Calculated properties

## Si0.5Ge0.5(100), with OH on each dimer's Si and H on its Ge, on alternate sides of the row, etch step (*Ge)2(*GeH)Si(OH) + HBr(g) → (*Ge)2(*GeH)SiBr + H2O(g) (HBr replacing OH), at the Si that starts bonded to O at 1.66, Ge at 2.39, Ge at 2.39 and Ge at 2.46 Å, whose 1.66 Å bond breaks, 1.22 nm² cell
r2SCAN+rVV10 results
remark: not checked against measurements; one random arrangement of the alloy
E_ads = E(surface + reactant) − E(surface) − E(reactant): -0.45 eV
reaction energy from separated reactants to separated products: -0.28 eV
E(adsorbed products) − E(separated reactants): -0.72 eV
E_des of the gaseous product: 0.44 eV

## (110)-oriented silicon in which every top surface atom carries one F atom, etch step (*Si)(*SiF)2SiF + HF(g) → (*Si)(*SiF)SiF2 + *SiHF (HF breaking the Si-Si chain bond), 1.25 nm² cell
r2SCAN+rVV10 results
remark: not checked against measurements
E_ads = E(surface + reactant) − E(surface) − E(reactant): -0.29 eV
ΔE (separated reactants → product): -0.39 eV